Pb2Hg4Se3S3 (space group P1); r2SCAN; cell parameter a: 6.824 angstrom; b lattice parameter: 6.995 angstrom; unit cell dimension c: 8.116 angstrom; crystallographic density Dx: 7.278 g cm⁻³; mean nearest-neighbour (NN) spacing: 2.610 angstrom; shortest S–neighbor distance in the first coordination shell: 2.545 angstrom
tetragonal ordered BeZn0.5Cd0.5Se2 (space group I-4, #82); HSE06; cell parameter a: 5.583 angstrom; unit cell dimension c: 10.78 angstrom; crystallographic density Dx: 5.057 g cm⁻³; mean nearest-neighbour (NN) spacing: 2.322 angstrom
Lu2BiSbO6 (space group R3), -0.5% biaxial strain in the (0001) plane; PBEsol; cell parameter a: 5.935 angstrom; unit cell dimension c: 14.95 angstrom; crystallographic density Dx: 8.488 g cm⁻³; mean nearest-neighbour (NN) spacing: 2.116 angstrom; shortest Sb–neighbor distance in the first coordination shell: 2.071 angstrom; first-shell Sb bond distance (max.): 2.071 angstrom
monoclinic Mg2SrCs2S4 (space group C2/m, #12), -1.6% biaxial strain in the (001) plane; HSE06; cell parameter a: 16.10 angstrom; b lattice parameter: 4.185 angstrom; unit cell dimension c: 8.261 angstrom; crystallographic density Dx: 3.342 g cm⁻³; mean nearest-neighbour (NN) spacing: 2.727 angstrom; shortest S–neighbor distance in the first coordination shell: 2.379 angstrom